DFT results

r2SCAN meta-GGA gives Rb2Sr2(CO3)3 (No. 199) an elastic constant (C11) of 89.6 GPa, an elastic constant (C12) of 25.0 GPa and an elastic constant (C44) of 14.9 GPa. r2SCAN+rVV10 gives CsAuS3 (No. 15) (300 K) a frequency below which heat is carried in 100 nm grains (50%) of 32 cm-1 and a frequency below which heat is carried in 100 nm grains (90%) of 109 cm-1. r2SCAN meta-GGA gives Cu2FeSnSe4 (I-42m) (remark: may be too low, without LO-TO splitting) a highest phonon frequency of 252 cm-1. r2SCAN+U gives LiCeO2 (No. 14) a rms displacement along one axis at 0 K (Li) of 0.085 Å, a rms displacement along one axis at 0 K (Ce) of 0.032 Å and a rms displacement along one axis at 0 K (O) of 0.059 Å. r2SCAN + SOC predicts that SrLaCuTe2S (No. 63) (remark: The undoped crystal's own electrons and holes change the coefficient by 10 μV/K or more up to 10¹⁸ per cm³ at 900 K, and the second set's often at heavier doping and lower temperature too. Those values hang on the gap, and on giving electrons and holes the same relaxation time. r2SCAN usually makes a gap too narrow. HSE06 gives these bands a gap of 1.07 eV) has a undoped Seebeck coefficient with scattering by density of states (600 K) of -379 μV/K and a undoped Seebeck coefficient with scattering by density of states (900 K) of -349 μV/K. r2SCAN and r2SCAN+rVV10 predicts that InGeTe3 (P-31m) has a static dielectric constant of 18.0. r2SCAN meta-GGA predicts that rhombohedral diindium trioxide has an electronic permittivity of 4.47, an ionic permittivity of 7.64, a refractive index of 2.12, a birefringence of 0.053, a reflectance below the gap of 0.128 and an electronic polarisability of 8.17 Å³ per formula unit. As measured, In2O3 (Ia-3) has an electronic permittivity of 4.08 (single crystal). As measured, In2O3 (cubic, Tl2O3 type, Ia-3) has a refractive index of 2.08 (at 589.3 nm). r2SCAN + SOC predicts that p-type carriers in Ag2ZnO4 (No. 88) (remark: The undoped crystal's own electrons and holes change the coefficient by 10 μV/K or more up to 10¹⁹ per cm³ at 900 K, and the second set's often at heavier doping and lower temperature too. Those values, of which some even have their sign reversed, hang on the gap, and on giving electrons and holes the same relaxation time. r2SCAN usually makes a gap too narrow. HSE06 gives these bands a gap of 2.18 eV) has a highest power factor over relaxation time (300 K) of 22 ×10¹⁰ W/(m K² s), a highest power factor over relaxation time (600 K) of 27 ×10¹⁰ W/(m K² s) and a highest power factor over relaxation time (900 K) of 27 ×10¹⁰ W/(m K² s). HSE06 hybrid DFT gives Ta2FePtSn2 (No. 122) an electronic permittivity of 18.0, a refractive index of 4.24, a birefringence of 0.026, a reflectance below the gap of 0.382 and an electronic polarisability of 22.9 Å³ per formula unit. r2SCAN+rVV10 gives ordered In0.75Ga0.25Sb (No. 121) a rms displacement along one axis at 298 K (In) of 0.123 Å, a rms displacement along one axis at 298 K (Ga) of 0.117 Å and a rms displacement along one axis at 298 K (Sb) of 0.111 Å. r2SCAN+rVV10 predicts that SrCaCdP2 (Cmc21) (at 300 K) has a cubic forces at classical thermal displacements percent of harmonic of 18, a four phonon percent of heat carrying phonons scattering of 8 and a tunnelling percent of conductivity of 5. r2SCAN meta-GGA gives AuGeAs (No. 5) a mean phonon frequency (Au) of 104 cm-1, a mean phonon frequency (Ge) of 191 cm-1 and a mean phonon frequency (As) of 192 cm-1.